Simulation summary

DFT (r2SCAN) run on orthorhombic IrLa3 in Pnma, #62, neutral La vacancy, 8d (0.16, 0.07, 0.68), La-rich chemical potentials finished: formation energy = 1.98 eV
DFT (r2SCAN) run on L21 SnPt2Sc, (110) surface plane, SnPt2Sc termination above SnPt2Sc finished: work function = 4.15 eV
hybrid DFT (HSE06) run on triclinic vanadium tribromide (VBr3) in P-1, #2 finished: computed layer band gap = 2.43 eV
DFT (r2SCAN) run on monoclinic Al2Cu2SeS3 in C2, #5, (110) surface plane, Cu termination above S, from the bulk band edges finished: electron affinity = 3.37 eV